{"formula": "bare molybdenum(110) versus amorphous SiO2, OH coverage 4.1 nm⁻²", "case": "initial uptake of Mo(CO)6 after the inhibitor butylphosphonic acid (100 Pa; a full layer wherever it stays), precursor at 10 Pa", "xc": "transition-state theory on rev-vdW-DF2//r²SCAN+rVV10 (no better than guessing on published processes)", "remark": "this method missed its lab check on sticking probabilities; first steps on ideal surfaces, not a film's selectivity; one patch of a glass that a learned potential made; the slab has a lower form; this approach missed its lab check on selectivity; uptake on Mo(110) may be too low; uptake on SiO2 may be too high", "log10 uptake rate on Mo(110) minus log10 uptake rate on SiO2 at 150 °C": -64.2, "log10 uptake rate on Mo(110) minus log10 uptake rate on SiO2 at 250 °C": -52.7}